CoNiAu₂Cu₂In₂ [P4̄m2, No. 115], (1,1) superlattice
functional: r2SCAN meta-GGA
remark: not the ground state; doubtful: differences from other cells or methods may come from unequal k-meshes, smearings or other settings
mean nearest-neighbour (NN) spacing: 2.694 angstrom
unit cell dimension a: 4.153 angstrom
c: 6.986 angstrom
average distance between Ni and its 14 nearest neighbours: 2.879 angstrom
average distance between Co and its 14 nearest neighbours: 2.898 angstrom